Calculated properties

Within PBE, GeSi2N4 (Pm) (+2% biaxial strain in the (001) plane) is found to have a hole effective mass m_h* harmonically averaged over directions of 1.141 m_0 and a mean in-plane normal stress in the tension-positive convention of 7.681 GPa. Within LDA, orthorhombic Hf4Zr3Sn (Pmm2, no. 25) is found to have a volume per atom of 21.1 Å³/atom. Measurements on unstrained CdS (phase not stated) find an electron mass of 0.2 m_e (isotropic). hawleyite (CdS) (under biaxial strain of +3% in the (111) plane) was studied in LDA, where its electron band mass equals 0.08 m_0. Within SevenNet-l3i5 (machine-learned potential), tetragonal RbLaTi2S6 (P4/mmm, no. 123) is found to have a heat of formation of -1.43 eV atom⁻¹. Within r2SCAN, hexagonal AcN (P63mc, no. 186) (under biaxial strain of +0.75% in the (0001) plane) is found to have a ΔE vs. the undeformed cell of 0.582 meV atom⁻¹ and a mean in-plane normal stress in the tension-positive convention of 0.510 GPa. Zr2Ti2CrN5 (Immm) (+3% uniaxial strain along [100]) was studied in PBEsol, where its net spin moment equals 0.27 μ_B/atom. trigonal Sn3S2Se4 (P-3m1, no. 164) (ordered, space group P-3m1, 33% unlike pairs) was studied in r2SCAN+D3(BJ), where its ρ_calc equals 5.399 g/cm^3, its average distance from each atom to its closest neighbor equals 2.655 Å, its a equals 3.771 Å and its lattice constant c equals 18.39 Å. monoclinic CdHg5Te6 (C2, no. 5) was studied in PBE, where its minimum first-shell distance around Cd equals 2.839 Å and its longest Cd bond length in the first coordination shell equals 2.994 Å.